* gold [Fm-3m], fluorine at an interstitial site, p(HF) = p(H2) = 1 bar, assuming no compound formation: RPBE on rescaled r2SCAN geometries (remark: not checked against measurements) log₁₀ c_eq (dissolved F atoms per host atom, T = 100 °C) -42.4, log₁₀ c_eq (dissolved F atoms per host atom, T = 400 °C) -25.3, log₁₀ c_eq (dissolved F atoms per host atom, T = 800 °C) -17.3
* MoP [P-6m2], interstitial F, under 1 bar of F2, if no compound forms: r2SCAN meta-GGA (remark: not checked against measurements) log₁₀ c_eq (dissolved F atoms per host atom, T = 100 °C) -13.3, log₁₀ c_eq (dissolved F atoms per host atom, T = 400 °C) -9.5, log₁₀ c_eq (dissolved F atoms per host atom, T = 800 °C) -7.7